diffusion of the interstitial O along the (114)[1-10] symmetric tilt grain boundary in C11b MoSi2 was studied in GGA-PBEsol (remark: not checked against measurements), where its segregation energy from the same defect in bulk MoSi2 (negative if bound) equals -2.48 eV.